DFT results

r2SCAN run on InGaZnO4 in the amorphous state, In atom (bonded to 5 O; to 6 O without the defect; 2.34 Å from the defect) at an O vacancy holding one H (charge +1; as H on metal; the missing O was bonded to 3 In and 1 Ga; nearest metals In at 2.1 Å, In at 2.2 Å, Ga at 2.3 Å, In at 2.3 Å and Ga at 3.3 Å) (remark: such values missed their lab check, which had only other elements; a learned potential made the glass) finished: C_Q (e²qQ/h) of ¹¹⁵In = -149 MHz, electric-field-gradient (EFG) asymmetry η = 0.58